[PBEsol] tetragonal Ga1 Sc1 Zr1 (I4mm): bulk modulus B_0 = 93 GPa